{"compound": "Ni2CoFe3", "space_group": "P4/mmm, tetragonal", "system": "biaxially strained by +2% in the (001) plane", "method": "MEAM (force field)", "strain energy E_s [meV atom⁻¹]": 5.990, "average in-plane stress (tensile positive) [GPa]": 3.757}